{"compound": "silicon-I", "system": "O_i, charge 0, C2 symmetry, local vibrational mode: the highest of 2, an asymmetric Si-O-Si stretch", "method": "DFT-r2SCAN", "harmonic vibrational frequency [cm⁻¹]": 1160, "harmonic vibrational frequency (64-site supercell, single k-point) [cm⁻¹]": 1138, "harmonic vibrational frequency with ¹⁸O substituted for ¹⁶O at the defect O atom [cm⁻¹]": 1107}
{"compound": "HfO2:Sr (Pca2₁, 9.38% cation-site substitution, 4.69% of O sites vacant for charge balance)", "system": "no applied stress, random alloy modelled by one Hf29Sr3O61 SQS, single-domain, axis convention: 1 the longest axis, 3 parallel to P on the fluorite-referenced branch", "method": "DFT-r2SCAN", "remark": "not checked against measurements; the polar phase is strongly distorted; uncertain, as one strain is very soft; functionals disagree widely", "piezoelectric tensor component d33 [pm/V]": -1.8}
{"compound": "amorphous In-Ga-Zn oxide (In:Ga:Zn = 3:2:1)", "system": "O atom (neighbours Zn at 1.95 Å (which has 5 O), In at 2.02 Å (5 O), In at 2.34 Å (6 O); 1.89 Å from the defect) at an O vacancy (charge +2; the missing O was bonded to 3 In and 1 Ga; nearest metals In at 2.1 Å, In at 2.5 Å, In at 2.5 Å, Ga at 2.8 Å and Ga at 3.7 Å)", "method": "HSE06 ΔSCF on r2SCAN geometries", "remark": "not checked against measurements; a learned potential made the glass; without the cell's charged background, about 0.2 eV higher per unit of positive charge", "EB(O 1s) − ⟨EB(O 1s, defect-free film)⟩ [eV]": -0.69}
{"compound": "indium zinc oxide (amorphous, 2 In per 1 Zn)", "system": "O atom (bonded to 3 In and 1 Zn; 2.73 Å from the defect) at an O vacancy holding one H (charge -1; as H on metal; the missing O was bonded to 3 In and 1 Zn; nearest metals Zn at 1.8 Å, In at 1.8 Å, In at 2.2 Å, Zn at 2.9 Å and In at 3.2 Å)", "method": "DFT-r2SCAN", "remark": "such values missed their lab check; a learned potential made the glass; it may ionize in a larger cell; metals trap two of the electrons, and in HSE06 such forms are almost never as stable as charge +1", "¹⁷O quadrupole coupling C_Q (eQV_zz/h) [MHz]": -2.24, "electric-field-gradient (EFG) asymmetry η": 0.32}
{"compound": "one K atom on free-standing graphene with a Stone-Wales defect", "method": "HSE06+rVV10 on r2SCAN+rVV10 geometries", "remark": "the same calculation in r2SCAN+rVV10 missed its lab check", "binding energy at the global-minimum site with respect to the free atom, positive if bound [eV]": 1.71, "transition-state energy for penetration relative to the free atom [eV]": 10.64, "lowest-energy-site energy with respect to an adatom on the pristine monolayer [eV]": -0.37, "saddle-point energy for permeation through the sheet, relative to an adatom on the pristine sheet [eV]": 11.98}
{"compound": "reaction Mo(CH2CHCH2)Cp(CO)2* → Mo(CH2CHCH2)Cp(CO)* + CO* on Mo(110) precovered with 1.1 (Cp) per nm²", "system": "cell cross-section 1.75 nm^2", "method": "harmonic transition-state theory on rev-vdW-DF2", "remark": "this method missed its lab check on clean surfaces' barriers; may be too fast, as any rise to the separated fragments isn't counted", "log10 of the unblocked reaction probability per gas-surface encounter at 300 °C (no blocking by the layer)": 0.0}
{"compound": "HF adsorbed on fluorinated bixbyite In2O3(111), with 3.4 bridging F per nm²", "system": "coverage 0.56 per nm², intact", "method": "r2SCAN+rVV10", "remark": "partly dissociated, with a bond stretched by over 18%; at best metastable, as a reacted form is lower in r2SCAN+rVV10; a bond of the surface opens", "Bader net charge on the adsorbed molecule or its fragments [e]": -0.03, "E_vac(after adsorption) − E_vac(before adsorption) [eV]": 0.15}
{"compound": "HfO2", "space_group": "Pca21", "system": "C on O's site next to Sc on Hf's site, charge -1, at a 3-fold site of O, C1 symmetry", "method": "RPBE at r2SCAN's lattice", "remark": "the structure may be metastable in r2SCAN", "carbon–oxygen bond distance in the defect center [Å]": 1.554}
{"compound": "a-InGaZnO4 obtained at a quenching rate of 270 K ps⁻¹", "system": "In atom (neighbours O at 2.09, 2.12, 2.20, 2.20, 2.27 and 2.29 Å; nearest metal Ga at 3.05 Å; 3.47 Å from the defect) at an O vacancy holding one H (charge 0; as H on metal; the missing O was bonded to 1 In, 1 Ga and 2 Zn; nearest metals Ga at 1.9 Å, Zn at 2.4 Å, Zn at 2.5 Å, In at 2.9 Å and Ga at 3.4 Å)", "method": "HSE06 on r2SCAN geometries", "remark": "not checked against measurements; a learned potential made the glass; this method's Ga and In couplings were 30 to 70% too small in two measured radicals; the isotropic part lacks core polarization; this form is never the stable one in HSE06", "¹¹⁵In hyperfine tensor average (Axx + Ayy + Azz)/3 [MHz]": 77.6, "smallest-magnitude principal value of the ¹¹⁵In hyperfine tensor [MHz]": 73.2, "¹¹⁵In A-tensor principal value (middle by absolute value) [MHz]": 73.4, "¹¹⁵In HFCC (largest-magnitude principal component) [MHz]": 86.3}
{"compound": "hydroxylated monoclinic ZrO2(-111) with 4.5 bridging OH nm⁻²", "system": "reaction aniline → NHPh* + H* (by N-H scission), simulation cell cross-section 1.33 nm²", "method": "r2SCAN+rVV10", "dTS(H–O) of the bond formed in the reaction [Å]": 1.16, "dTS(N–Zr) of the bond formed in the reaction [Å]": 2.32, "dTS(N–H) of the bond cleaved in the reaction [Å]": 1.40, "TS imaginary frequency (lower bound) [cm⁻¹]": 569}
{"compound": "bare (0001)-oriented ruthenium surface", "system": "surface Ru atom (bonded to 9 Ru, and to Si and Cl of the adsorbate; 0.2 Å above the adsorbate-free surface's top heavy atom; one of 3 alike) beside reacted Si2Cl6 (split into ClSi (on Ru), 3 × Cl (on Ru) and Cl2Si (on Ru)), coverage = 0.99/nm2", "method": "r2SCAN+rVV10", "remark": "other products may be lower", "minimum Ru–Ru bond length [Å]": 2.66, "maximum bond distance r_max(Ru–Ru) [Å]": 2.75, "r(Ru_surf–Si_ads) [Å]": 2.45, "r(Ru_surf–Cl_ads) [Å]": 2.47}
{"compound": "GaAs (gallium arsenide)", "space_group": "F-43m", "system": "substitutional C on the Ga site at the As-core 90° Shockley partial, Burgers vector 1/6⟨112⟩, line along ⟨110⟩, glide plane (111), core structure: glide set, with the double-period reconstruction, one defect per 16.0 Å of line", "method": "DFT-r2SCAN", "dNN(C), bulk, q = +1 [Å]": 2.11, "net charge on the carbon atom from Löwdin population analysis, for the bulk defect with total charge +1 [e]": -0.46}
{"compound": "bare cubic TaN(100), distorted", "system": "etch step *NH + HCl(g) → Cl (on 1 Ta) + *NH-H (HCl splitting its H-Cl bond; once the site has reacted with 1 HCl), 1.54 nm² cell", "method": "rev-vdW-DF2//r2SCAN+rVV10", "remark": "not checked against measurements; its electronic state is in doubt; the ideal slab's distortion is peculiar to this cell", "adsorption energy of the unreacted molecule (negative = exothermic) [eV]": -0.28, "energy of the product relative to the separated reactants [eV]": -2.15}
{"compound": "wurtzite AlN with Mg on 8.33% of the cation sites and Ti on 8.33% of the cation sites", "system": "(0001) film at -3% biaxial strain, one quasi-random Al40Mg4Ti4N48 cell", "method": "DFT-r2SCAN", "remark": "not checked against measurements", "piezoelectrically stiffened longitudinal sound velocity along the c axis [km s⁻¹]": 10.95}
{"compound": "ZrH2F⁻(g) → ZrHF⁻(g) + H(g)", "method": "ωB97M-V//ωB97X-D3(BJ)", "remark": "not checked against measurements; a ground state's spin is unsure", "dissociation energy at 0 K [eV]": 3.10}
{"compound": "formation of MoO(NH2)Cl* and HCl* from MoO(HCl)(NH2)Cl* on the Mo/N-terminated (001) facet of β-phase Mo2N", "method": "RPBE//rev-vdW-DF2", "remark": "this method puts whole depositions too far uphill", "ΔE of reaction with adsorbates at infinite separation [eV]": -0.08}
{"compound": "amorphous In-Ga oxide (In:Ga = 1:2)", "system": "Ga atom (bonded to 4 O at 1.83 to 1.96 Å) (the lower in coupling of 2 such), defect-free, quenched sample 2", "method": "LAK on r2SCAN geometries", "remark": "such values missed their lab check; a learned potential made the glass", "gallium-71 quadrupolar coupling C_Q [MHz]": 20.7}
{"compound": "gaseous W(CO)2(NH3)", "system": "name: amminedicarbonyltungsten", "method": "PBE0-D3(BJ)//ωB97X-D3(BJ)", "electronic energy difference (singlet minus triplet) [eV]": 0.25}
{"compound": "reaction Ge(GeH3)2F-GeH3 + H2O (Ge-Ge cleavage, aqueous, Ge cluster model)", "system": "direct mechanism in pure water, no adduct, 3 extra explicit H2O", "method": "ωB97M-V/SMD//B3LYP-D4", "remark": "this method missed its lab check; the change with temperature is unreliable; a lower path may exist; ωB97M-V's barriers for Ge and SiGe are far above those from measured etch rates", "activation free energy at 80 °C (largest rise from the reactants or any earlier minimum) [kJ/mol]": 160.0, "common logarithm of the transition-state theory (TST) rate per bond per second in pure water at 80 °C": -10.8, "activation free energy at 160 °C (largest rise from the reactants or any earlier minimum) [kJ/mol]": 172.5, "common logarithm of the transition-state theory (TST) rate per bond per second in pure water at 160 °C": -7.8}
{"compound": "ligand-exchange pathway from WCl6 + AlH3 to WHCl5 + AlH2Cl in the gas phase", "method": "PW6B95-D3(BJ)//ωB97X-D3(BJ)", "remark": "not checked against measurements", "ΔHr(T = 298 K) [kJ/mol]": -76.3}
{"compound": "amorphous Al3O3N", "system": "one Ar atom, at one cell's lowest site, centred 2.08 Å from the nearest atom of the undisturbed glass, closest contact Ar to Al 2.39 Å", "method": "r2SCAN on r2SCAN+rVV10 geometries", "remark": "not checked against measurements; a learned potential made the glass", "E(host + dissolved gas) − E(host) − E(free gas) [eV]": 2.54}
{"compound": "unsupported (-101) nanosheet comprising 8 cationic layers of m-Hf0.5Zr0.5O2 (P21/c)", "system": "ordering: alternating Hf/Zr planes, surface substitution: O → 2 F, substitutions per face per cell: 1, cell area: 35 Å²", "method": "one-shot HSE06 on r2SCAN+rVV10 orbitals and geometries", "remark": "not checked against measurements; the k-mesh can miss a band edge", "bulk-referenced electron affinity (average of the two surfaces) [eV]": 3.95}
{"compound": "a-Si3N4 surface bearing 4.3 NH2 groups and 4.3 NH groups per nm²", "system": "reaction [C2F3O2]* + Hf(NMe2)4 → NMe2* + [C2F3O2]Hf(NMe2)3 (Hf(NMe2)4 = tetrakis(dimethylamido)hafnium) at a full inhibitor layer of CF3COOH (bound by CF3COOH + NH2* → C2O2F3* + NH3; 3.4 per nm²), less one molecule per cell,, simulation cell cross-section 1.16 nm²", "method": "ωB97M-V//r2SCAN+rVV10", "remark": "not checked against measurements; its edge-sharing tetrahedra may be unusually reactive; one patch of a glass that a learned potential made; the slab has a lower form", "reaction energy with the products still adsorbed, referenced to the separated reactants [eV]": -1.52, "reaction energy between isolated reactants and isolated products [eV]": -0.86}
{"compound": "C (carbon)", "space_group": "Fd-3m", "system": "nearest-neighbor C_i–H_i pair, energetically preferred configuration in each charge state", "method": "DFT-HSE06", "lowest principal value of the defect elastic dipole, q = -1, Fermi energy at the valence-band maximum (expansion positive) [eV]": 19.2, "intermediate principal value of the force dipole tensor (elastic dipole, positive for dilation of the crystal) in the -1 charge state, EF at the valence band top [eV]": 22.0, "highest principal component of the elastic dipole tensor, P_max (charge state -1, Fermi level at the valence band maximum, positive for expansion of the host) [eV]": 71.0}